{"formula": "homogeneous gas reaction in which AlF₃ and BBr₃ swap ligands to yield AlBrF₂ and BBr₂F", "xc": "CCSD(T)//ωB97X-D3(BJ)", "remark": "not checked against measurements", "ΔH_rxn at 298 K [kJ mol⁻¹]": -37.4}